{"formula": "Ni3Cu2Al5", "sg": "P4/mmm", "case": "-3% uniaxial strain along [110]", "xc": "WC", "remark": "doubtful: the k-mesh, or the interpolation on it, may be too coarse", "average DOS within approximately ±0.2 eV of the Fermi level [states/eV per atom]": 0.275}
{"formula": "metacinnabar (HgS)", "observed": "formation enthalpy = -54 kJ/mol, or -0.28 eV/atom (black, cubic, 298 K)", "xc": "WC", "remark": "doubtful: it includes the strain energy of another functional's geometry", "E_form [eV/atom]": -0.2}
{"formula": "TiNiGe2 (titanium nickel germanide)", "sg": "Pmn2_1", "xc": "PET-OMat-S (machine-learned potential)", "E_form [eV/atom]": -0.3}
{"formula": "Ba2PbMoO6 (barium lead molybdenum oxide)", "sg": "P4/mmm", "xc": "MACE-MPA-0 (machine-learned potential)", "C44 [GPa]": 45.98}
{"formula": "ScCu2InO4 (scandium copper indium oxide)", "sg": "C2/m", "xc": "r2SCAN", "a [Å]": 11.66, "lattice constant b [Å]": 3.266, "lattice parameter c [Å]": 5.678, "mass density [g/cm^3]": 5.463, "average distance from each atom to its closest neighbor [Å]": 1.912, "lattice angle β of the conventional cell [degrees]": 99.49}
{"formula": "ScAuGa intermetallic", "sg": "P6_3mc", "case": "+1.6% biaxial strain in the (0001) plane", "xc": "PBE", "a [Å]": 4.522, "lattice parameter c [Å]": 6.389, "mass density [g/cm^3]": 9.150, "average distance from each atom to its closest neighbor [Å]": 2.746, "d_min(Ga–first shell) [Å]": 2.618, "longest center-to-vertex distance in the Ga coordination polyhedron [Å]": 2.618}
{"formula": "I2MgO6", "sg": "P3", "case": "+1.6% biaxial strain in the (0001) plane, other dimensions held", "xc": "HSE06@PBE", "calculated direct gap E_g,dir [eV]": 4.944}
{"formula": "RuCo3Si4", "sg": "R3", "xc": "PBEsol", "average DOS within approximately ±0.2 eV of the Fermi level [states/eV per atom]": 0.752, "largest local spin magnetic moment μ_spin [μ_B]": 0.000}